Simulation summary

- KCeAuSe3 (Cmcm): r2SCAN+rVV10 calculated VBM–CBM gap 0.7 eV